Simulation summary

Sc6NiGa5 (Cmmm), (010) surface, 13.9 Å film by r2SCAN meta-GGA => computed energy gap 0.0 eV
VPt8 (I4/mmm, No. 139), (110) surface plane, 17.6 Å film by WC (remark: doubtful: it includes the strain energy of another functional's geometry) => surface energy σ 2.2 J/m2